Formula, Space group, System, Theory, Remark, Result
MgSnPAs, Cc, -, DFT-HSE06, -, E_f -0.39 eV per atom
HfFe4Ge6(100), I-42m, 9.1 Å thin film, r2SCAN+rVV10, -, maximum site-projected spin moment 2.707 Bohr magnetons
ordered Ga0.75Al0.25P, P3m1, "neutral Ga vacancy defect (Vac_Ga) (site 6 of 6), relative to the pure elements, supercell of 48 atoms", DFT-r2SCAN, -, E_form 4.89 eV
MgHgS2, R-3m, "(11-20) surface, 3.9 Å film", TASK, -, computed E_gap 3.66 eV
CdZn2S3, R3m, "Ga incorporated on the Zn sublattice (Ga_Zn) (site 1 of 2), 1 out of 8", B1WC, doubtful, net spin magnetization integrated over the cell 0.250 Bohr magnetons; maximum site-projected spin moment 0.070 Bohr magnetons
Hf2PtSi2(100), P4/mbm, 12.6 Å thin film, DFT-PBEsol, -, electron work function 3.72 eV
ordered ScP0.25As0.25Sb0.5, Imma, -, DFT-r2SCAN, -, density 4.873 g/cm^3; mean nearest-neighbor separation 2.770 Å; unit-cell parameter a 7.944 Å; cell length b 11.30 Å; unit-cell edge length c 8.038 Å; average bond length from Sb to its 6 closest atoms 2.882 Å
La2Zn3AlGe4, P-4m2, "Cd substituting for Zn (5-fold site), 8.33% Cd", DFT-r2SCAN, -, mean density of states in a window of roughly ±0.4 eV centred on E_F 0.338 states/eV per atom
Ge2As2Te5, P-3m1, "Nb incorporated on the As sublattice (Nb_As), 1 out of 8", r2SCAN+rVV10, -, net spin magnetization integrated over the cell 2 Bohr magnetons; maximum site-projected spin moment 1.389 Bohr magnetons
Zr6NbMoC8, C2/m, -, DFT-r2SCAN, -, unit-cell parameter a 5.672 Å; cell length b 3.275 Å; unit-cell edge length c 21.48 Å
A15 V3Pd, -, "Mo incorporated on the vanadium sublattice (Mo_V), 4.17% Mo-doped", DFT-PBEsol, -, mean density of states in a window of roughly ±0.4 eV centred on E_F 1.326 states/eV per atom
CrIrCo2, Cmcm, "Cu incorporated on the Co sublattice (Cu_Co), 1 out of 16", DFT-r2SCAN, doubtful, mean density of states in a window of roughly ±0.4 eV centred on E_F 0.722 states/eV per atom; near-E_F spin polarization -56.74 %; net spin magnetization integrated over the cell 5.682 Bohr magnetons; maximum site-projected spin moment 2.878 Bohr magnetons